## Zr2PdAl (P4/mmm), (110) surface, 6.4 Å film
HSE12s results
remark: doubtful: it includes the strain energy of another functional's geometry
surface formation energy: 1.63 J m⁻²

## AgAl3 (No. 59), (100) facet, 4.4 Å slab
vdW-DF-cx results
remark: doubtful: it includes the strain energy of another functional's geometry
surface formation energy: 1.29 J m⁻²